Simulation summary

DFT-r2SCAN gives Nb at the Σ7 (321)[-111] symmetric tilt grain boundary in bcc Mo (substituting for Mo 3.6 Å from the boundary plane, one solute atom per 0.93 nm²) (remark: this method missed its lab check) an E$_{seg}$ vs. substitutional solute in bulk Mo (E$_{seg}$ < 0: segregation favored) of 0.03 eV.
DFT-r2SCAN predicts that silicon at the coincidence-lattice interface of molybdenum (110) with the nitrogen-terminated (111) face of TiN (one solute atom per 0.98 nm², matched at 14:13 surface cells, rotated by 0.8°, TiN strained by 0.2% and -2.7%) (remark: not checked against measurements; an idealized interface, with no sites tried inside the TiN) has an impurity segregation energy from substitutional solution in bulk molybdenum, energetically most favourable site (negative if bound) of -0.25 eV.